Li3TlTe3 (space group Pm-3m), neutral Tl vacancy, 28-atom cell | MS2 | density of states within about 0.4 eV of the Fermi level 0.402 states/eV per atom
monoclinic Co₄Ni₃Si₄V (space group Pm, no. 6) | DFT-PBEsol | lattice constant a 4.921 Å | lattice constant b 3.652 Å | lattice constant c 7.171 Å
orthorhombic ordered W₀.₈Mo₀.₂ (010) surface (space group Fmmm, no. 69), 6.7-Å-thick slab | DFT-PBE | work function 4.83 eV
PbFCl-type ClFSr, Te dopant on a Cl site (Te_Cl), 1 out of 8 | mBJ | net spin moment of the cell 1 μB | largest spin moment on one atom 0.490 μB
orthorhombic Al₅CoNi₄ (space group Cmmm, no. 65) | DFT-PBEsol | calculated band gap 0.00 eV
GeSi5 (space group Imm2), (100) surface, 7.8 Å film, hydrogen-capped | DFT-PBE | electron affinity 3.32 eV
δ′-NNb | DFT-PBE | density of states within about 0.2 eV of the Fermi level 0.197 states/eV per atom | mean Fermi velocity 4.831 10⁵ m/s
tetragonal Ge₂NiPd₂Ru (100) surface (space group P4/nmm, no. 129), 7.3-Å-thick slab | DFT-PBE | surface energy 1.43 J/m²
Zn2C (space group P42/mnm), (001) surface, 4.9 Å film | DFT-r2SCAN | work function 4.47 eV
trigonal AsCd₂Cl (112̄0) surface (space group P3m1, no. 156), 4.5-Å-thick slab | DFT-PBE | calculated band gap 1.75 eV
triclinic AuSb₂Sn₂ (space group P1̄, no. 2), neutral Au on the Sb site (Au_Sb), periodic cell with 30 atoms | r²SCAN+D3(BJ) | density of states within about 0.4 eV of the Fermi level 0.373 states/eV per atom
tetragonal ordered ZnSe₀.₂₅Te₀.₇₅ (space group P4̄m2, no. 115), neutral vacancy on the Se sublattice (V_Se), periodic cell with 32 atoms | r²SCAN+D4 | calculated widest gap near the Fermi level 1.871 eV | calculated gap between filled and empty levels 1.871 eV